Simulation summary

crystal & space group & method & result \\
\hline
orthorhombic RbKUS$_4$ & Cmcm & r²SCAN+rVV10 & band centre from the valence band top (filled shells, U 5f) -1.48 eV; electrons per atom (filled shells, S 3p) 4.5; band centre from the valence band top (filled shells, S 3p) -1.87 eV \\
monoclinic TlAg$_2$ICl$_2$ & P2$_1$/m & r²SCAN+rVV10 & band centre from the valence band top (filled shells, I 5p) -2.01 eV; electrons per atom (filled shells, Cl 3p) 5.5; band centre from the valence band top (filled shells, Cl 3p) -2.13 eV \\
monoclinic AgSbSe$_2$ (silver antimony selenide) & C2/c & DFT-r2SCAN & band centre from the valence band top (filled shells, Se 4p) -3.29 eV \\
orthorhombic CaMgSnAs$_2$ & Cmc2$_1$ & r²SCAN+rVV10 & band centre from the valence band top (filled shells, As 4p) -2.23 eV \\
CsHgSiTe3 & C2/m & r²SCAN+rVV10 & band centre from the valence band top (filled shells, Te 5s) -10.54 eV; electrons per atom (filled shells, Te 5p) 4.6; band centre from the valence band top (filled shells, Te 5p) -1.87 eV \\
triclinic K$_6$InBi$_3$ & P$\bar{1}$ & r²SCAN+rVV10 & band centre from the valence band top (filled shells, Bi 6s) -9.54 eV; electrons per atom (filled shells, Bi 6p) 4.4; band centre from the valence band top (filled shells, Bi 6p) -0.69 eV \\
CsDyZnSe3 & Cmcm & r²SCAN+rVV10 & band centre from the valence band top (filled shells, Se 4p) -1.79 eV \\
orthorhombic Rb$_2$GaSb$_2$ & Pnma & r²SCAN+rVV10 & band centre from the valence band top (filled shells, Sb 5s) -8.48 eV; electrons per atom (filled shells, Sb 5p) 3.9; band centre from the valence band top (filled shells, Sb 5p) -1.62 eV \\